At the r²SCAN level, an In atom (bonded to 6 O; to 5 O without the defect; 3.61 Å from the defect) at interstitial H (charge -1; as H on metal; nearest metals Ga at 1.6 Å, In at 2.4 Å, In at 3.1 Å, In at 3.3 Å and Ga at 3.6 Å) in amorphous In-Ga-O with In:Ga = 3:1 (remark: not checked against measurements; a learned potential made the glass; usually not the lowest form at this charge; includes a lasting rearrangement of the glass; without the cell's charged background, about 0.2 eV higher per unit of positive charge; with the core hole its sign may differ) shows an initial-state In 1s binding-energy shift (relative to its element's mean in the defect-free film) of -0.42 eV and an initial-state In 1s binding-energy shift (relative to the same atom without the defect) of -0.51 eV.
According to r²SCAN, an In atom (bonded to 5 O; 2.69 Å from the defect) at interstitial H (charge +1; as a hydroxyl; nearest metals Zn at 2.4 Å, In at 2.7 Å, In at 2.7 Å, Zn at 2.9 Å and Zn at 3.0 Å) in a-InGaZnO (In:Ga:Zn = 2:1:3) (remark: not checked against measurements; a learned potential made the glass; without the cell's charged background, about 0.2 eV higher per unit of positive charge; with the core hole its sign may differ) has an initial-state In 1s binding-energy shift (relative to its element's mean in the defect-free film) of -0.20 eV and an initial-state In 1s binding-energy shift (relative to the same atom without the defect) of 0.30 eV.
According to r²SCAN, an In atom (bonded to 5 O; 2.86 Å from the defect) at interstitial H (charge +1; as a hydroxyl; nearest metals Zn at 2.2 Å, In at 2.4 Å, In at 2.6 Å, Ga at 2.6 Å and In at 2.9 Å) in a-InGaZnO (In:Ga:Zn = 3:1:1) (remark: not checked against measurements; a learned potential made the glass; without the cell's charged background, about 0.2 eV higher per unit of positive charge; with the core hole its sign may differ) has an initial-state In 1s binding-energy shift (relative to its element's mean in the defect-free film) of 0.17 eV and an initial-state In 1s binding-energy shift (relative to the same atom without the defect) of 0.10 eV.
At the r²SCAN level, an In atom (with a share of the trapped electrons; neighbours O at 2.19, 2.25, 2.25, 2.31 and 2.32 Å; nearest metal In at 2.85 Å; 3.73 Å from the defect) at an O vacancy holding one H (charge -1; as H on metal; the missing O was bonded to 1 In and 2 Ga; nearest metals Ga at 1.9 Å, Ga at 2.0 Å, In at 2.3 Å, In at 3.0 Å and Zn at 3.5 Å) in a-InGaZnO (In:Ga:Zn = 2:1:1) (remark: not checked against measurements; a learned potential made the glass; it may ionize in a larger cell; metals trap two of the electrons, and in HSE06 such forms are almost never as stable as charge +1; without the cell's charged background, about 0.2 eV higher per unit of positive charge; with the core hole its sign may differ) shows an initial-state In 1s binding-energy shift (relative to its element's mean in the defect-free film) of 0.12 eV and an initial-state In 1s binding-energy shift (relative to the same atom without the defect) of -0.31 eV.
At the r²SCAN level, an In atom (bonded to 6 O; to 5 O without the defect; 2.79 Å from the defect) at an O vacancy holding two H (charge +2; as one H on metal and a hydroxyl; the missing O was bonded to 2 In and 1 Ga; nearest metals Ga at 1.8 Å, In at 2.3 Å, In at 2.9 Å, In at 3.7 Å and Ga at 3.7 Å) in amorphous In-Ga-O with In:Ga = 1:1 (remark: not checked against measurements; a learned potential made the glass; without the cell's charged background, about 0.2 eV higher per unit of positive charge; with the core hole its sign may differ) shows an initial-state In 1s binding-energy shift (relative to its element's mean in the defect-free film) of -0.39 eV and an initial-state In 1s binding-energy shift (relative to the same atom without the defect) of -0.05 eV.
According to r²SCAN, an In atom (neighbours O at 2.03, 2.11, 2.11 and 2.12 Å; nearest metal Zn at 2.85 Å; 2.0 Å from the defect) at an O vacancy (charge +2; the missing O was bonded to 2 In, 1 Ga and 1 Zn; nearest metals In at 2.0 Å, Zn at 2.0 Å, In at 2.4 Å, Ga at 2.6 Å and Ga at 3.6 Å) in amorphous In-Ga-Zn oxide (In:Ga:Zn = 2:3:1) (remark: not checked against measurements; a learned potential made the glass; without the cell's charged background, about 0.2 eV higher per unit of positive charge; with the core hole its sign may differ) has an initial-state In 1s binding-energy shift (relative to its element's mean in the defect-free film) of 0.84 eV and an initial-state In 1s binding-energy shift (relative to the same atom without the defect) of 0.64 eV.
According to r²SCAN, an In atom (bonded to 5 O; to 6 O without the defect; 2.50 Å from the defect) at an O vacancy holding one H (charge +1; as H on metal; the missing O was bonded to 2 In and 2 Zn; nearest metals Zn at 2.0 Å, In at 2.1 Å, Zn at 2.1 Å, In at 2.5 Å and Zn at 2.9 Å) in amorphous In-Zn-O with In:Zn = 1:2 (remark: not checked against measurements; a learned potential made the glass; without the cell's charged background, about 0.2 eV higher per unit of positive charge; with the core hole its sign may differ) has an initial-state In 1s binding-energy shift (relative to its element's mean in the defect-free film) of 0.24 eV and an initial-state In 1s binding-energy shift (relative to the same atom without the defect) of 0.26 eV.
According to r²SCAN, an In atom (bonded to 6 O; 2.47 Å from the defect) at an O vacancy (charge 0; the missing O was bonded to 4 In; nearest metals In at 1.8 Å, In at 1.9 Å, In at 2.4 Å, In at 2.5 Å and Ga at 3.5 Å) in amorphous In-Ga oxide (In:Ga = 2:1) (remark: not checked against measurements; a learned potential made the glass; with the core hole its sign may differ) has an initial-state In 1s binding-energy shift (relative to its element's mean in the defect-free film) of 0.41 eV and an initial-state In 1s binding-energy shift (relative to the same atom without the defect) of 0.18 eV.
At the r²SCAN level, an In atom (bonded to 5 O; to 6 O without the defect; 3.72 Å from the defect) at interstitial H (charge -1; as H on metal; nearest metals Zn at 1.6 Å, In at 1.9 Å, Ga at 2.5 Å, Ga at 3.0 Å and Ga at 3.4 Å) in a-InGaZnO (In:Ga:Zn = 1:1:2) (remark: not checked against measurements; a learned potential made the glass; usually not the lowest form at this charge; includes a lasting rearrangement of the glass; without the cell's charged background, about 0.2 eV higher per unit of positive charge; with the core hole its sign may differ) shows an initial-state In 1s binding-energy shift (relative to its element's mean in the defect-free film) of 0.32 eV and an initial-state In 1s binding-energy shift (relative to the same atom without the defect) of -0.16 eV.
At the r²SCAN level, an In atom (bonded to 6 O; 3.85 Å from the defect) at interstitial H (charge -1; as a hydroxyl; nearest metals In at 2.2 Å, In at 2.5 Å, Zn at 2.5 Å, In at 2.9 Å and Zn at 3.2 Å) in amorphous In-Zn-O with In:Zn = 2:1 (remark: not checked against measurements; a learned potential made the glass; it may ionize in a larger cell; metals trap two of the electrons, and in HSE06 such forms are almost never as stable as charge +1; without the cell's charged background, about 0.2 eV higher per unit of positive charge; with the core hole its sign may differ) shows an initial-state In 1s binding-energy shift (relative to its element's mean in the defect-free film) of -0.34 eV and an initial-state In 1s binding-energy shift (relative to the same atom without the defect) of 0.04 eV.
According to r²SCAN, an In atom (bonded to 6 O; 3.55 Å from the defect) at an O vacancy (charge +2; the missing O was bonded to 2 In and 1 Ga; nearest metals Ga at 2.2 Å, In at 2.5 Å, Ga at 2.5 Å, In at 2.9 Å and In at 3.5 Å) in amorphous In-Ga oxide (In:Ga = 1:2) (remark: not checked against measurements; a learned potential made the glass; without the cell's charged background, about 0.2 eV higher per unit of positive charge; with the core hole its sign may differ) has an initial-state In 1s binding-energy shift (relative to its element's mean in the defect-free film) of -0.02 eV and an initial-state In 1s binding-energy shift (relative to the same atom without the defect) of -0.29 eV.
According to r²SCAN, an In atom (bonded to 5 O; to 6 O without the defect; 2.53 Å from the defect) at an O vacancy (charge 0; the missing O was bonded to 1 In and 3 Zn; nearest metals Zn at 1.5 Å, Zn at 2.0 Å, Zn at 2.4 Å, In at 2.5 Å and Zn at 3.1 Å) in amorphous In-Zn-O with In:Zn = 1:5 (remark: not checked against measurements; a learned potential made the glass; with the core hole its sign may differ) has an initial-state In 1s binding-energy shift (relative to its element's mean in the defect-free film) of 0.12 eV and an initial-state In 1s binding-energy shift (relative to the same atom without the defect) of 0.23 eV.
At the r²SCAN level, an In atom (bonded to 5 O and 1 H; to 6 O without the defect; 2.00 Å from the defect) at an O vacancy with one H 2.8 Å away (charge -1; as H on metal; the missing O was bonded to 2 In and 1 Zn; the metals nearest to the vacant site are In at 1.8 Å, Zn at 1.9 Å, In at 2.5 Å, Zn at 2.7 Å and In at 3.6 Å) in amorphous In-Zn-O with In:Zn = 5:1 (remark: not checked against measurements; a learned potential made the glass; it may ionize in a larger cell; metals trap two of the electrons, and in HSE06 such forms are almost never as stable as charge +1; without the cell's charged background, about 0.2 eV higher per unit of positive charge; with the core hole its sign may differ) shows an initial-state In 1s binding-energy shift (relative to its element's mean in the defect-free film) of -0.07 eV and an initial-state In 1s binding-energy shift (relative to the same atom without the defect) of 0.03 eV.
At the r²SCAN level, an In atom (with a share of the trapped electrons; neighbours O at 2.14, 2.17, 2.21 and 2.22 Å; nearest metal Ga at 2.75 Å; 3.59 Å from the defect) at an O vacancy holding one H (charge -1; as H on metal; the missing O was bonded to 1 In and 2 Ga; nearest metals In at 1.9 Å, Ga at 2.0 Å, Ga at 2.8 Å, Ga at 3.5 Å and Ga at 3.6 Å) in amorphous In-Ga-O with In:Ga = 1:5 (remark: not checked against measurements; a learned potential made the glass; it may ionize in a larger cell; metals trap two of the electrons, and in HSE06 such forms are almost never as stable as charge +1; without the cell's charged background, about 0.2 eV higher per unit of positive charge; with the core hole its sign may differ) shows an initial-state In 1s binding-energy shift (relative to its element's mean in the defect-free film) of -0.40 eV and an initial-state In 1s binding-energy shift (relative to the same atom without the defect) of -0.72 eV.
According to r²SCAN, an In atom (with a share of the trapped electrons; neighbours O at 2.10, 2.24, 2.25 and 2.33 Å; nearest metal Zn at 2.58 Å; 2.61 Å from the defect) at interstitial H (charge -1; as a hydroxyl; nearest metals In at 2.5 Å, In at 2.6 Å, In at 2.6 Å, Ga at 2.7 Å and Zn at 3.0 Å) in a-InGaZnO (In:Ga:Zn = 5:1:3) (remark: not checked against measurements; a learned potential made the glass; it may ionize in a larger cell; metals trap two of the electrons, and in HSE06 such forms are almost never as stable as charge +1; without the cell's charged background, about 0.2 eV higher per unit of positive charge; with the core hole its sign may differ) has an initial-state In 1s binding-energy shift (relative to its element's mean in the defect-free film) of 0.30 eV and an initial-state In 1s binding-energy shift (relative to the same atom without the defect) of -0.03 eV.
According to r²SCAN, an In atom (bonded to 5 O; 3.95 Å from the defect) at interstitial H (charge -1; as a hydroxyl; nearest metals Ga at 2.4 Å, Ga at 2.5 Å, In at 2.6 Å, In at 2.7 Å and Zn at 3.2 Å) in a-InGaZnO (In:Ga:Zn = 3:1:2) (remark: not checked against measurements; a learned potential made the glass; it may ionize in a larger cell; metals trap two of the electrons, and in HSE06 such forms are almost never as stable as charge +1; without the cell's charged background, about 0.2 eV higher per unit of positive charge; with the core hole its sign may differ) has an initial-state In 1s binding-energy shift (relative to its element's mean in the defect-free film) of 0.07 eV and an initial-state In 1s binding-energy shift (relative to the same atom without the defect) of 0.01 eV.
At the r²SCAN level, an In atom (bonded to 6 O; 3.92 Å from the defect) at an O vacancy (charge +2; the missing O was bonded to 1 In, 1 Ga and 2 Zn; nearest metals Zn at 1.9 Å, Ga at 2.0 Å, Zn at 2.4 Å, In at 2.5 Å and Ga at 3.2 Å) in InGaZnO4 in the amorphous state (remark: not checked against measurements; a learned potential made the glass; without the cell's charged background, about 0.2 eV higher per unit of positive charge; with the core hole its sign may differ) shows an initial-state In 1s binding-energy shift (relative to its element's mean in the defect-free film) of 0.40 eV and an initial-state In 1s binding-energy shift (relative to the same atom without the defect) of 0.21 eV.
At the r²SCAN level, an In atom (bonded to 5 O; 2.80 Å from the defect) at an O vacancy (charge 0; the missing O was bonded to 3 In and 1 Zn; nearest metals Zn at 1.6 Å, In at 2.1 Å, In at 2.3 Å, In at 2.8 Å and In at 2.9 Å) in amorphous In-Ga-Zn oxide (In:Ga:Zn = 5:1:6) (remark: not checked against measurements; a learned potential made the glass; with the core hole its sign may differ) shows an initial-state In 1s binding-energy shift (relative to its element's mean in the defect-free film) of 0.40 eV and an initial-state In 1s binding-energy shift (relative to the same atom without the defect) of -0.02 eV.
At the r²SCAN level, an In atom (bonded to 5 O; 3.35 Å from the defect) at interstitial H (charge -1; as H on metal; nearest metals In at 1.9 Å, In at 2.0 Å, In at 2.8 Å, In at 3.3 Å and In at 3.6 Å) in In2O3 in the amorphous state (remark: not checked against measurements; a learned potential made the glass; usually not the lowest form at this charge; without the cell's charged background, about 0.2 eV higher per unit of positive charge; with the core hole its sign may differ) shows an initial-state In 1s binding-energy shift (relative to its element's mean in the defect-free film) of -0.23 eV and an initial-state In 1s binding-energy shift (relative to the same atom without the defect) of 0.01 eV.
According to r²SCAN, an In atom (bonded to 4 O; 1.74 Å from the defect) at an O vacancy with one H 3.7 Å away (charge -1; as H on metal; the missing O was bonded to 4 In; the metals nearest to the vacant site are Ga at 1.7 Å, In at 1.7 Å, In at 1.8 Å, In at 3.2 Å and Zn at 3.6 Å) in amorphous In-Ga-Zn oxide (In:Ga:Zn = 4:1:1) (remark: not checked against measurements; a learned potential made the glass; it may ionize in a larger cell; metals trap two of the electrons, and in HSE06 such forms are almost never as stable as charge +1; without the cell's charged background, about 0.2 eV higher per unit of positive charge; with the core hole its sign may differ) has an initial-state In 1s binding-energy shift (relative to its element's mean in the defect-free film) of -0.04 eV and an initial-state In 1s binding-energy shift (relative to the same atom without the defect) of 0.22 eV.
At the r²SCAN level, an In atom (bonded to 5 O; 3.99 Å from the defect) at an O vacancy (charge +2; the missing O was bonded to 1 In and 3 Zn; nearest metals Zn at 1.9 Å, Zn at 2.4 Å, Zn at 2.4 Å, In at 2.6 Å and Zn at 3.1 Å) in a-InGaZnO (In:Ga:Zn = 2:1:2) (remark: not checked against measurements; a learned potential made the glass; without the cell's charged background, about 0.2 eV higher per unit of positive charge; with the core hole its sign may differ) shows an initial-state In 1s binding-energy shift (relative to its element's mean in the defect-free film) of 0.72 eV and an initial-state In 1s binding-energy shift (relative to the same atom without the defect) of 0.19 eV.
At the r²SCAN level, an In atom (bonded to 6 O; 3.64 Å from the defect) at an O vacancy holding two H (charge +2; as one H on metal and a hydroxyl; the missing O was bonded to 2 In and 2 Zn; nearest metals Zn at 1.9 Å, In at 2.1 Å, Zn at 2.6 Å, In at 3.0 Å and In at 3.6 Å) in amorphous In-Zn oxide (In:Zn = 1:1) (remark: not checked against measurements; a learned potential made the glass; without the cell's charged background, about 0.2 eV higher per unit of positive charge; with the core hole its sign may differ) shows an initial-state In 1s binding-energy shift (relative to its element's mean in the defect-free film) of -0.09 eV and an initial-state In 1s binding-energy shift (relative to the same atom without the defect) of -0.06 eV.
At the r²SCAN level, an In atom (with a share of the trapped electrons; neighbours O at 2.07, 2.18, 2.41, 2.46 and 2.55 Å; nearest metal In at 2.94 Å; 3.82 Å from the defect) at interstitial H (charge -1; as a hydroxyl; nearest metals Zn at 2.5 Å, Zn at 2.5 Å, Zn at 2.5 Å, Zn at 2.8 Å and Ga at 3.2 Å) in amorphous In-Ga-Zn oxide (In:Ga:Zn = 1:1:4) (remark: not checked against measurements; a learned potential made the glass; it may ionize in a larger cell; metals trap two of the electrons, and in HSE06 such forms are almost never as stable as charge +1; without the cell's charged background, about 0.2 eV higher per unit of positive charge; with the core hole its sign may differ) shows an initial-state In 1s binding-energy shift (relative to its element's mean in the defect-free film) of -0.01 eV and an initial-state In 1s binding-energy shift (relative to the same atom without the defect) of -0.01 eV.
At the r²SCAN level, an In atom (bonded to 6 O; 3.70 Å from the defect) at an O vacancy (charge +2; the missing O was bonded to 1 In, 2 Ga and 1 Zn; nearest metals Zn at 2.4 Å, Ga at 2.5 Å, In at 2.8 Å, Ga at 2.9 Å and Ga at 3.5 Å) in a-InGaZnO (In:Ga:Zn = 3:2:1) (remark: not checked against measurements; a learned potential made the glass; without the cell's charged background, about 0.2 eV higher per unit of positive charge; with the core hole its sign may differ) shows an initial-state In 1s binding-energy shift (relative to its element's mean in the defect-free film) of 0.69 eV and an initial-state In 1s binding-energy shift (relative to the same atom without the defect) of 0.18 eV.